two-atom system of uncharged Al and W in free space, W → Al (at rest), vs. E_lab, classical scattering on the repulsive part of V(r), lowest state found by scalar-relativistic r2SCAN (remark: not checked against measurements) -> elastic stopping cross section at 781 eV 679 eV Å², elastic stopping cross section at 2344 eV 1230 eV Å², elastic stopping cross section at 7814 eV 2100 eV Å², elastic stopping cross section at 23441 eV 3190 eV Å²
bare GaAs(110) surface, C atom (in C3H9Si; bonded to 3 H and Si; one of 3 alike) of the adsorbed product of the step SiMe3(NMe2) → SiMe3* + NMe2*, θ = 0.74 nm⁻² by r2SCAN+rVV10 (remark: the product may have lower forms) -> internuclear distance of the carbon-hydrogen bond 1.09 Å, internuclear distance of the carbon-silicon bond 1.87 Å, z coordinate relative to the highest non-hydrogen atom of the slab without adsorbate 2.3 Å
decomposition of the SiN adsorbate to N and Si adatoms on aluminum-terminated RuAl(100) by optB88-vdW//rev-vdW-DF2 (remark: the same calculation in rev-vdW-DF2 missed its lab check) -> transition-state energy relative to the adsorbed reactant 1.31 eV
two-atom system of uncharged Ru and In in free space, lowest electronic state found, relative to the separated-atom limit by scalar-relativistic MP2 (remark: not checked against measurements) -> interaction energy at a separation of 0.9 Å 363.4 eV, interaction energy at a separation of 1 Å 232.3 eV, interaction energy at a separation of 1.1 Å 151.9 eV, interaction energy at a separation of 1.2 Å 99.56 eV, interaction energy at a separation of 1.3 Å 64.60 eV, interaction energy at a separation of 1.8 Å 4.786 eV
Pt2CuAl intermetallic (P4/mmm, #123), crystal structure from r2SCAN by r2SCAN + spin-orbit coupling + Boltzmann transport with a constant mean free path (remark: the same calculation in r2SCAN missed its lab check) -> Hall carrier density at 295 K from the absolute value of the average Hall coefficient 1.12 ×10²² cm⁻³, μ_H/λ at 295 K (mean free path λ in nm) 2.67 cm²/Vs
zinc-blende SiGe, vanadium interstitial, ordered alloy, lowest-energy configuration along the migration path by hybrid DFT (HSE06) (remark: not checked against measurements) -> diagonal component of the isotropic elastic dipole tensor, P_11 = P_22 = P_33 (charge state +2, E_F at VBM, positive for lattice expansion) 5.8 eV
individual Ca atom on a free-standing 1H-MoS2 membrane with a single-atom Mo vacancy by rev-vdW-DF2 on r2SCAN+rVV10 geometries (remark: not checked against measurements; assumes that the spin changes freely; leaving the opening costs more) -> permeation barrier across the sheet, referenced to the lowest-energy site 1.68 eV
one H substituting for O in amorphous In2O3, -1 charge state, H–In bond lengths 1.92 Å and 1.93 Å, shortest H···O distance 2.41 Å by DFT (r2SCAN) (remark: a learned potential made the glass; this method's wavenumbers just missed their lab check) -> top harmonic frequency among the H vibrations 1340 cm⁻¹, net charge on H by Bader partitioning -0.46 e
quartz (SiO2) (P3221, #154), carbon-on-oxygen substitution, overall spin moment 0 μB when the defect charge is +2, 1 μB when it is +1 by HISS (remark: one charge is never the lowest (negative U); such values missed their lab check) -> PL FWHM (0 K, electron capture, initial charge +2) 0.81 eV, 0 K emission peak width (FWHM) for capture of a VBM hole by the +1 charge state 0.81 eV
Ag (Fm-3m, #225), free-standing (100) slab, 0.62 nm thick,, [001] transport, 3 ML slab, 300 K by DFT (r2SCAN) (remark: not checked against measurements) -> Sharvin conductance per unit width 7.30 G₀/nm, ballistic Landauer conductance per cross-sectional area G/A 0.918 ×10¹⁵ S/m², ballistic conductance per unit area relative to bulk 1.07, bulk-normalized conductivity (CRTA, same τ as bulk) 0.952
bare NiSi (010) substrate (Pnma axes, b < a, c), surface Ni atom (bonded to 4 Si, and to C and Zn of the adsorbate; 0.2 Å above the adsorbate-free surface's top heavy atom) beside reacted ZnEt2 (split into C2H5Zn (on Ni and Si) and C2H5 (on Si)), θ = 0.44 nm⁻² by PBEsol ΔSCF on r2SCAN+rVV10 geometries (remark: its lab check passed, but had no case like this; the thin slab distorts; the surface is metastable, as it has a lower form; its calibration, in a metal, may not carry over; other products may be lower) -> Ni 2p3/2 core-level binding energy relative to E_F (calibrated against one experimental peak) 852.91 eV
gas-phase dissociative electron attachment e⁻ + InMe3(thf) → InMe3⁻ + THF, thf: tetrahydrofuran by r2SCAN-D4//ωB97X-D3(BJ) (remark: not checked against measurements) -> thermodynamic threshold (T = 0 K) 0.24 eV